harmonic transition-state theory on optB88-vdW//rev-vdW-DF2 run on N₂H₄* dissociation to 2 NH₂* on Ru(10-15) (remark: the same calculation in rev-vdW-DF2 missed its lab check on barriers) finished: log10(kf/s⁻¹) at 200 °C = 11.3, log10(kf/s⁻¹) at 300 °C = 11.7, log10(kf/s⁻¹) at 400 °C = 12.0, log10 of the reverse rate coefficient in s⁻¹ per surface site at 300 °C, for unit coverages of the reacting species = -10.9, log10 of the reaction probability per gas-surface collision at 300 °C = 0.0
harmonic transition-state theory on r2SCAN+rVV10//rev-vdW-DF2 run on surface decomposition of BBB* to B2* + B* on the Al termination of Al₃Ti(110) (remark: the same calculation in rev-vdW-DF2 missed its lab check on barriers; the surface itself rearranges; the saddle has no imaginary mode on a rigid slab) finished: log10(kf/s⁻¹) at 200 °C = -1.4, log10(kf/s⁻¹) at 300 °C = 1.2, log10(kf/s⁻¹) at 400 °C = 2.9, log10 of the reverse rate coefficient in s⁻¹ per surface site at 300 °C, for unit coverages of the reacting species = 7.6
harmonic transition-state theory on rev-vdW-DF2 run on NCH₂CHN(a) → CH₂CHN(a) + N(a) on NiAl(110)-Al/Ni (remark: this method missed its lab check on barriers) finished: log10(kf/s⁻¹) at 200 °C = -0.8, log10(kf/s⁻¹) at 300 °C = 1.8, log10(kf/s⁻¹) at 400 °C = 3.6, log10 of the reverse rate coefficient in s⁻¹ per surface site at 300 °C, for unit coverages of the reacting species = 2.4
harmonic transition-state theory on rev-vdW-DF2 run on MoO₂Br₂* → MoO₂Br* + Br* on Mo(110) (remark: this method missed its lab check on barriers; it probably has a faster way to split) finished: log10(kf/s⁻¹) at 200 °C = 9.7, log10(kf/s⁻¹) at 300 °C = 10.1, log10(kf/s⁻¹) at 400 °C = 10.5, log10 of the reverse rate coefficient in s⁻¹ per surface site at 300 °C, for unit coverages of the reacting species = 8.3, log10 of the reaction probability per gas-surface collision at 300 °C = 0.0
harmonic transition-state theory on r2SCAN+rVV10//rev-vdW-DF2 run on CH₂CO* → CHCO* + H* on Ni(111) (remark: the same calculation in rev-vdW-DF2 missed its lab check on barriers) finished: log10(kf/s⁻¹) at 200 °C = 9.4, log10(kf/s⁻¹) at 300 °C = 10.1, log10(kf/s⁻¹) at 400 °C = 10.6, log10 of the reverse rate coefficient in s⁻¹ per surface site at 300 °C, for unit coverages of the reacting species = 5.7, log10 of the reaction probability per gas-surface collision at 300 °C = 0.0
harmonic transition-state theory on rev-vdW-DF2 run on the reaction Ir(C2H4)(Cp)* → Ir(C2H4)* + (Cp)* on Ir(111) (remark: this method missed its lab check on barriers; the barrier may be far too high, as the path may not begin at the reactant's lowest pose; DFT didn't follow the whole path) finished: log10(kf/s⁻¹) at 200 °C = 5.0, log10(kf/s⁻¹) at 300 °C = 6.3, log10(kf/s⁻¹) at 400 °C = 7.3, log10 of the reverse rate coefficient in s⁻¹ per surface site at 300 °C, for unit coverages of the reacting species = 2.5
harmonic transition-state theory on rev-vdW-DF2 run on SiHI(a) → SiH(a) + I(a) on CoSi(100)-Co/Si (remark: this method missed its lab check on barriers; a bond is so stretched that an adsorbate may be little more than its pieces) finished: log10(kf/s⁻¹) at 200 °C = 9.2, log10(kf/s⁻¹) at 300 °C = 9.7, log10(kf/s⁻¹) at 400 °C = 10.0
harmonic transition-state theory on RPBE//rev-vdW-DF2 run on the reaction cyclo[C(CCHO)CCHCHCH]* → cyclo[C(CCO)CCHCHCH]* + H* on Rh(211) finished: log10(kf/s⁻¹) at 200 °C = 7.0, log10(kf/s⁻¹) at 300 °C = 8.1, log10(kf/s⁻¹) at 400 °C = 9.0, log10 of the reverse rate coefficient in s⁻¹ per surface site at 300 °C, for unit coverages of the reacting species = 4.5
harmonic transition-state theory on r2SCAN+rVV10//rev-vdW-DF2 run on reaction Ru(tmm)* → Ru* + tmm* on Al-terminated RuAl(100), tmm: trimethylenemethane (remark: the same calculation in rev-vdW-DF2 missed its lab check on barriers) finished: log10(kf/s⁻¹) at 200 °C = -7.4, log10(kf/s⁻¹) at 300 °C = -4.1, log10(kf/s⁻¹) at 400 °C = -1.7, log10 of the reverse rate coefficient in s⁻¹ per surface site at 300 °C, for unit coverages of the reacting species = 0.2
harmonic transition-state theory on RPBE//rev-vdW-DF2 run on surface decomposition of SiHCl₃* to SiHCl₂* + Cl* on the Si termination of NiSi₂(111) (remark: the reactant is unbound in this method, so this means little) finished: log10(kf/s⁻¹) at 200 °C = 3.1, log10(kf/s⁻¹) at 300 °C = 4.7, log10(kf/s⁻¹) at 400 °C = 5.9
harmonic transition-state theory on RPBE//rev-vdW-DF2 run on formation of SiHCH₃* and H* from adsorbed SiH₂CH₃ on (010)-oriented ScSi with Sc/Si surface termination (Miller indices for c < a < b) (remark: the program warned about an electronic state) finished: log10(kf/s⁻¹) at 200 °C = 8.8, log10(kf/s⁻¹) at 300 °C = 9.4, log10(kf/s⁻¹) at 400 °C = 9.9, log10 of the reverse rate coefficient in s⁻¹ per surface site at 300 °C, for unit coverages of the reacting species = 10.2
harmonic transition-state theory on r2SCAN+rVV10//rev-vdW-DF2 run on SiI₂N(C(CH₃)(NCH(CH₃)₂))(CH(CH₃)₂)* → SiIN(C(CH₃)(NCH(CH₃)₂))(CH(CH₃)₂)* + I* on Si-terminated CoSi₂(111) (remark: the same calculation in rev-vdW-DF2 missed its lab check on barriers) finished: log10(kf/s⁻¹) at 200 °C = 12.0, log10(kf/s⁻¹) at 300 °C = 12.2, log10(kf/s⁻¹) at 400 °C = 12.3, log10 of the reverse rate coefficient in s⁻¹ per surface site at 300 °C, for unit coverages of the reacting species = 4.6
harmonic transition-state theory on r2SCAN+rVV10//rev-vdW-DF2 run on the reaction Ta(NH3)F* → Ta(NH2)F* + H* on N-terminated ε-TaN(10-11) (remark: the same calculation in rev-vdW-DF2 missed its lab check on barriers) finished: log10(kf/s⁻¹) at 200 °C = 7.5, log10(kf/s⁻¹) at 300 °C = 8.3, log10(kf/s⁻¹) at 400 °C = 8.9, log10 of the reverse rate coefficient in s⁻¹ per surface site at 300 °C, for unit coverages of the reacting species = -6.2
harmonic transition-state theory on rev-vdW-DF2 run on reaction Si(CH3)3(OC(CF3)(CHC(CF3)(O)))* → hfac* + Si(CH3)3* on Cu(111), hfac: hexafluoroacetylacetonate (remark: this method missed its lab check on barriers) finished: log10(kf/s⁻¹) at 200 °C = -1.9, log10(kf/s⁻¹) at 300 °C = 0.7, log10(kf/s⁻¹) at 400 °C = 2.5, log10 of the reverse rate coefficient in s⁻¹ per surface site at 300 °C, for unit coverages of the reacting species = 3.0, log10 of the reaction probability per gas-surface collision at 300 °C = -12.1
harmonic transition-state theory on r2SCAN+rVV10//rev-vdW-DF2 run on reaction Rh(acac)(CO)* → Rh(acac)* + CO* on Si-terminated MnP-type RhSi(011) (axes b < a < c), acac: acetylacetonate (remark: the same calculation in rev-vdW-DF2 missed its lab check on barriers) finished: log10(kf/s⁻¹) at 200 °C = 1.1, log10(kf/s⁻¹) at 300 °C = 3.0, log10(kf/s⁻¹) at 400 °C = 4.4, log10 of the reverse rate coefficient in s⁻¹ per surface site at 300 °C, for unit coverages of the reacting species = 5.1
harmonic transition-state theory on RPBE//rev-vdW-DF2 run on formation of Hacac* and Co(acac)* from Co(acac)2* and H* on Co(0001), Hacac: acetylacetone (enol), acac: acetylacetonate (remark: only an estimate, as no saddle converged) finished: log10 of the forward rate constant in s⁻¹ at 200 °C, per site at unit coverages = -0.5, log10 of the forward rate constant in s⁻¹ at 300 °C, per site at unit coverages = 2.2, log10 of the forward rate constant in s⁻¹ at 400 °C, per site at unit coverages = 4.1, log10 of the reverse rate coefficient in s⁻¹ per surface site at 300 °C, for unit coverages of the reacting species = 6.9
harmonic transition-state theory on r2SCAN+rVV10//rev-vdW-DF2 run on the reaction Al(CH3CH(CH2)CH3)2(Me-amd)* → Al(CH3CH(CH2)CH3)(Me-amd)* + CH3CH(CH2)CH3* on Al-terminated θ-CuAl2(001), Me-amd: N,N'-dimethylacetamidinate (remark: the same calculation in rev-vdW-DF2 missed its lab check on barriers) finished: log10(kf/s⁻¹) at 200 °C = 4.6, log10(kf/s⁻¹) at 300 °C = 5.9, log10(kf/s⁻¹) at 400 °C = 6.8, log10 of the reverse rate coefficient in s⁻¹ per surface site at 300 °C, for unit coverages of the reacting species = 2.8, log10 of the reaction probability per gas-surface collision at 300 °C = 0.0
harmonic transition-state theory on RPBE//rev-vdW-DF2 run on the reaction AlH3Cl* → AlH3* + Cl* on Al/Co-terminated CoAl(110) finished: log10(kf/s⁻¹) at 200 °C = 10.6, log10(kf/s⁻¹) at 300 °C = 11.0, log10(kf/s⁻¹) at 400 °C = 11.3, log10 of the reverse rate coefficient in s⁻¹ per surface site at 300 °C, for unit coverages of the reacting species = 10.6
harmonic transition-state theory on rev-vdW-DF2 run on reaction chain-C6* → 2 CCC* on Ni-terminated δ-Ni2Si(100) (axes b < a < c), chain-C6: a chain of bare carbon atoms (remark: this method missed its lab check on barriers; the surface itself rearranges; a much lower path may exist) finished: log10(kf/s⁻¹) at 200 °C = -8.2, log10(kf/s⁻¹) at 300 °C = -4.7, log10(kf/s⁻¹) at 400 °C = -2.2, log10 of the reverse rate coefficient in s⁻¹ per surface site at 300 °C, for unit coverages of the reacting species = 6.6
harmonic transition-state theory on r2SCAN+rVV10//rev-vdW-DF2 run on scission of surface-bound TiH(NH)F into surface-bound TiHF and NH on the N/Ti termination of TiN(100) (remark: the same calculation in rev-vdW-DF2 missed its lab check on barriers; the saddle has no imaginary mode on a rigid slab) finished: log10(kf/s⁻¹) at 200 °C = -15.7, log10(kf/s⁻¹) at 300 °C = -10.6, log10(kf/s⁻¹) at 400 °C = -7.1, log10 of the reverse rate coefficient in s⁻¹ per surface site at 300 °C, for unit coverages of the reacting species = 7.5
harmonic transition-state theory on r2SCAN+rVV10//rev-vdW-DF2 run on the reaction Ta(CH3)Cl* → Ta(CH3)* + Cl* on Al-terminated Al3Ta(110) (remark: the same calculation in rev-vdW-DF2 missed its lab check on barriers) finished: log10(kf/s⁻¹) at 200 °C = 3.2, log10(kf/s⁻¹) at 300 °C = 4.8, log10(kf/s⁻¹) at 400 °C = 6.0, log10 of the reverse rate coefficient in s⁻¹ per surface site at 300 °C, for unit coverages of the reacting species = 11.4
harmonic transition-state theory on rev-vdW-DF2 run on the reaction CH2CC(C)CHCHC* → CH2CCCHCHC* + C* on Ni/Si-terminated NiSi(111) (remark: this method missed its lab check on barriers) finished: log10(kf/s⁻¹) at 200 °C = -2.8, log10(kf/s⁻¹) at 300 °C = -0.1, log10(kf/s⁻¹) at 400 °C = 1.7
harmonic transition-state theory on rev-vdW-DF2 run on Pt(CH₂CHCH)* → Pt* + CH₂CHCH* on the Si-terminated PtSi(011) surface (b < a < c) (remark: this method missed its lab check on barriers) finished: log10(kf/s⁻¹) at 200 °C = 10.7, log10(kf/s⁻¹) at 300 °C = 11.1, log10(kf/s⁻¹) at 400 °C = 11.4, log10 of the reverse rate coefficient in s⁻¹ per surface site at 300 °C, for unit coverages of the reacting species = 11.3
harmonic transition-state theory on r2SCAN+rVV10//rev-vdW-DF2 run on reaction TiCpCl3* + Al(CH3)3* → Al(CH3)3Cl* + TiCpCl2* on Al-terminated γ-TiAl(110) (remark: the same calculation in rev-vdW-DF2 missed its lab check on barriers; the energy of spin polarization is rev-vdW-DF2's; only an estimate, as no saddle converged; the slab's lower magnetic state isn't used) finished: log10 of the forward rate constant in s⁻¹ at 200 °C, per site at unit coverages = 7.6, log10 of the forward rate constant in s⁻¹ at 300 °C, per site at unit coverages = 8.2, log10 of the forward rate constant in s⁻¹ at 400 °C, per site at unit coverages = 8.6, log10 of the reverse rate coefficient in s⁻¹ per surface site at 300 °C, for unit coverages of the reacting species = 3.8
harmonic transition-state theory on optB88-vdW//rev-vdW-DF2 run on reaction Al(C2H5)(MeCp)* → Al(MeCp)* + C2H5* on Al/Sc-terminated Al3Sc(111) (remark: the same calculation in rev-vdW-DF2 missed its lab check on barriers) finished: log10(kf/s⁻¹) at 200 °C = 5.2, log10(kf/s⁻¹) at 300 °C = 6.4, log10(kf/s⁻¹) at 400 °C = 7.3, log10 of the reverse rate coefficient in s⁻¹ per surface site at 300 °C, for unit coverages of the reacting species = 6.4
harmonic transition-state theory on rev-vdW-DF2 run on reaction Hf(N(CH3)2)2(NH2)* → Hf(N(CH3)2)(NH2)* + N(CH3)2* on Hf/N-terminated HfN(100) (remark: this method missed its lab check on barriers; the program warned about an electronic state) finished: log10(kf/s⁻¹) at 200 °C = 4.8, log10(kf/s⁻¹) at 300 °C = 6.3, log10(kf/s⁻¹) at 400 °C = 7.3, log10 of the reverse rate coefficient in s⁻¹ per surface site at 300 °C, for unit coverages of the reacting species = 5.6
harmonic transition-state theory on rev-vdW-DF2 run on surface decomposition of CH₂C* to CHC* + H* on the Si termination of Mo₃Si(110) (remark: this method missed its lab check on barriers) finished: log10(kf/s⁻¹) at 200 °C = 2.7, log10(kf/s⁻¹) at 300 °C = 4.5, log10(kf/s⁻¹) at 400 °C = 5.8, log10 of the reverse rate coefficient in s⁻¹ per surface site at 300 °C, for unit coverages of the reacting species = 8.8